Simulation summary

We ran r2SCAN+rVV10 on CsNdHgSe3 in Cmcm and found that its root-mean-square displacement of Cs along one axis at 298 K is 0.157 Å, its root-mean-square displacement of Nd along one axis at 298 K is 0.110 Å, its root-mean-square displacement of Hg along one axis at 298 K is 0.142 Å and its root-mean-square displacement of Se along one axis at 298 K is 0.114 Å. When PdMnY2O6 in P2_1/c is calculated with r2SCAN+U, the root-mean-square displacement of Y along one axis at 298 K is 0.070 Å, the root-mean-square displacement of Mn along one axis at 298 K is 0.057 Å, the root-mean-square displacement of Pd along one axis at 298 K is 0.061 Å and the root-mean-square displacement of O along one axis at 298 K is 0.081 Å. We ran DFT-r2SCAN on K4P2O6·4H2O in Cc and found that its root-mean-square displacement of K along one axis at 298 K is 0.152 Å, its root-mean-square displacement of H along one axis at 298 K is 0.184 Å, its root-mean-square displacement of P along one axis at 298 K is 0.110 Å and its root-mean-square displacement of O along one axis at 298 K is 0.152 Å. When Zr4SiN2 in Cmcm is calculated with DFT-r2SCAN, the root-mean-square displacement of Zr along one axis at 298 K is 0.060 Å, the root-mean-square displacement of Si along one axis at 298 K is 0.070 Å and the root-mean-square displacement of N along one axis at 298 K is 0.068 Å. When MnP-type PdGe in Pnma is calculated with DFT-r2SCAN, the root-mean-square displacement of Pd along one axis at 298 K is 0.080 Å and the root-mean-square displacement of Ge along one axis at 298 K is 0.079 Å. When Ba4KSb3O in I4/mcm is calculated with r2SCAN+rVV10, the root-mean-square displacement of K along one axis at 298 K is 0.171 Å, the root-mean-square displacement of Ba along one axis at 298 K is 0.114 Å, the root-mean-square displacement of Sb along one axis at 298 K is 0.113 Å and the root-mean-square displacement of O along one axis at 298 K is 0.120 Å. When Mg2GeO4 in Imma is calculated with DFT-r2SCAN, the root-mean-square displacement of Mg along one axis at 298 K is 0.068 Å, the root-mean-square displacement of Ge along one axis at 298 K is 0.057 Å and the root-mean-square displacement of O along one axis at 298 K is 0.067 Å. We ran r2SCAN+rVV10 on CsTmSiS4 in P212121 and found that its root-mean-square displacement of Cs along one axis at 298 K is 0.163 Å, its root-mean-square displacement of Tm along one axis at 298 K is 0.102 Å, its root-mean-square displacement of Si along one axis at 298 K is 0.099 Å and its root-mean-square displacement of S along one axis at 298 K is 0.110 Å. We ran r2SCAN+rVV10 on Mg2SiSe4 in I-42m and found that its root-mean-square displacement of Mg along one axis at 298 K is 0.132 Å, its root-mean-square displacement of Si along one axis at 298 K is 0.110 Å and its root-mean-square displacement of Se along one axis at 298 K is 0.125 Å. We ran DFT-r2SCAN on BaZnCr2O8 in R-3 and found that its root-mean-square displacement of Ba along one axis at 298 K is 0.107 Å, its root-mean-square displacement of Zn along one axis at 298 K is 0.095 Å, its root-mean-square displacement of Cr along one axis at 298 K is 0.083 Å and its root-mean-square displacement of O along one axis at 298 K is 0.109 Å. When anhydrite II (CaSO4) is calculated with DFT-r2SCAN, the root-mean-square displacement of Ca along one axis at 298 K is 0.088 Å, the root-mean-square displacement of S along one axis at 298 K is 0.079 Å and the root-mean-square displacement of O along one axis at 298 K is 0.108 Å. We ran r2SCAN+rVV10 on BiGaBa2O in P2_1/m and found that its root-mean-square displacement of Ba along one axis at 298 K is 0.112 Å, its root-mean-square displacement of Ga along one axis at 298 K is 0.113 Å, its root-mean-square displacement of Bi along one axis at 298 K is 0.108 Å and its root-mean-square displacement of O along one axis at 298 K is 0.117 Å.